Simulation summary

* reaction MoCp2Cl2* + Zn* → MoCp2Cl* + ZnCl* on Mo(110): RPBE//rev-vdW-DF2 (remark: this method puts whole depositions too far uphill) reaction energy (each species adsorbed separately) -2.03 eV
* amorphous indium gallium zinc oxide with an atomic ratio of In:Ga:Zn = 1:1:2, O atom (bonded to 2 In, 1 Ga and 1 Zn at 1.85 to 2.44 Å), defect-free, quenched sample 1: HSE06 on r²SCAN geometries (remark: such values missed their lab check; a learned potential made the glass) quadrupole coupling C_Q of ¹⁷O -2.43 MHz
* amorphous SiO2 with 4.1 OH per nm², O atom (in a molecule with no bond to the surface; bonded to C; accepting 2 H bonds from O) of intact adsorbed tBuCOOH, coverage 0.69 per nm²: PBEsol ΔSCF on r²SCAN+rVV10 geometries (remark: not checked against measurements; one small patch, and a learned potential made the glass; the surface is metastable, as it has a lower form) core-level O 1s binding-energy shift (relative to O bonded to C in gaseous tBuCOOH) 0.23 eV
* interstitial C at the coincidence interface of Al3Sc(111) with Si-terminated 3C-SiC(111), one solute atom per 1.16 nm², matched at 4:13 surface cells, rotated by 13.9°, SiC strained by 4.1% and 4.1%: DFT (r2SCAN) (remark: not checked against measurements; an idealized interface, with no sites tried inside the SiC; the conductor would break within itself first; includes a transfer of charge that parted faces wouldn't have) free-surface segregation energy from an interstitial site in bulk Al3Sc (negative if bound) (solute on the SiC fracture surface) 0.27 eV
* unsupported (111) nanosheet of 5 cation layers taken from the cubic P-43m polymorph of HfO2, with 2 H2O taken up on each face per 44 Å² cell: r²SCAN+rVV10 (remark: not checked against measurements; the film left that phase as it relaxed, and what it became depends on the search; sensitive to the arrangement of H) magnitude of the difference between its faces' vacuum levels 1.16 eV
* amorphous In-Ga-O with In:Ga = 1:5, Ga atom (bonded to 4 O; 2.82 Å from the defect) at an O vacancy (charge +2; the missing O was bonded to 1 In and 3 Ga; nearest metals In at 2.0 Å, Ga at 2.2 Å, Ga at 2.4 Å, Ga at 2.8 Å and Ga at 3.3 Å): LAK on r²SCAN geometries (remark: such values missed their lab check; a learned potential made the glass; includes a lasting rearrangement of the glass; the sign means little, as η is near 1) quadrupole coupling C_Q of ⁷¹Ga -11.7 MHz
* low-density non-crystalline InGaZnO4 (mass density 5.53 g/cm³), O atom (bonded to 1 In and 3 Zn; 3.57 Å from the defect) at an O vacancy (charge +2; the missing O was bonded to 3 Ga and 1 Zn; nearest metals Ga at 2.1 Å, Zn at 2.3 Å, Ga at 2.4 Å, Ga at 2.4 Å and Ga at 3.1 Å): DFT (r2SCAN) (remark: not checked against measurements; a learned potential made the glass; without the cell's charged background, about 0.2 eV higher per unit of positive charge; with the core hole its sign may differ) initial-state O 1s binding-energy shift (relative to its element's mean in the defect-free film) 0.46 eV, initial-state O 1s binding-energy shift (relative to the same atom without the defect) 0.42 eV
* bare Ru(0001) surface, reaction Hf(OtBu)4 → Hf(OtBu)3* + OtBu* (Hf(OtBu)4 = tetrakis(tert-butoxo)hafnium) at a full inhibitor layer of butylphosphonic acid (bound by BuPO3H2 → PC4H10O3* + ½ H2; 5.7 per nm²), less one molecule per cell,, 1.57 nm² cell, gas at 10 Pa: transition-state theory on optB88-vdW//r²SCAN+rVV10 (remark: not checked against measurements; a surface atom is drawn up, over an unknown barrier; from a constrained structure, not a true saddle; the reference layer relaxed to a lower form; with estimated vibrations) log10 of the rate constant of the reaction from the adsorbed state in s⁻¹ (250 °C) -62.0
* a free-standing (001) film of 6 cation layers cut from tetragonal (P42/nmc) ZrO2, indexed on a 3.6 × 3.6 × 5.2 Å cell, with 2 × (O replaced by 2 F) on each face per 26 Å² cell: HSE06 on r²SCAN+rVV10 geometries (remark: not checked against measurements; it may have no barrier to the lower form; only metastable; the k-mesh can miss a band edge) electron affinity (from the bulk band edge, face with the higher vacuum level) 3.82 eV, electron affinity (from the bulk band edge, face with the lower vacuum level) 3.79 eV
* elementary step SiHCl* → SiCl* + H* over the silicon-terminated (021) facet of C49-phase TiSi2 (axis convention a < c < b): harmonic transition-state theory on optB88-vdW//rev-vdW-DF2 (remark: the same calculation in rev-vdW-DF2 missed its lab check on barriers) log10 of the forward rate constant in s⁻¹ (200 °C) 9.8, log10 of the forward rate constant in s⁻¹ (300 °C) 10.4, log10 of the forward rate constant in s⁻¹ (400 °C) 10.8, log10 of the backward rate constant in s⁻¹ (300 °C, per site at unit coverages) 6.9
* the gas-phase ligand exchange WOF4 + SiH2Cl2 → WOClF3 + SiH2ClF: PBE0-D3(BJ)//ωB97X-D3(BJ) (remark: not checked against measurements) reaction enthalpy at 298 K -17.4 kJ/mol
* bare AlN(10-10), surface N atom (bonded to 2 Al, and to C of the adsorbate; 0.1 Å above the adsorbate-free surface's top heavy atom) beside reacted CF2 (split into CF (on Al and N) and F (on Al)), coverage 1.08 per nm²: r²SCAN on r²SCAN+rVV10 geometries (remark: other products may be lower) Bader charge of N (ground state) -1.83 e, Bader charge of N (with the core hole, counting its charge) -1.47 e